Simulation summary

When intermetallic NiAuIn (space group Imma, No. 74) is calculated with r2SCAN, the computed band gap is 0.0 eV.